LAK on r2SCAN geometries gives a Ga atom (bonded to 4 O; 2.72 Å from the defect) at an O vacancy (charge 0; the missing O was bonded to 1 In, 1 Ga and 1 Zn; nearest metals In at 1.5 Å, Zn at 1.7 Å, Ga at 2.7 Å, Zn at 2.9 Å and Zn at 3.5 Å) in low-density non-crystalline InGaZnO4 (mass density 4.75 g/cm³) (remark: such values missed their lab check; a learned potential made the glass; includes a lasting rearrangement of the glass) a quadrupole interaction constant C_Q of the ⁷¹Ga nucleus of 26.4 MHz.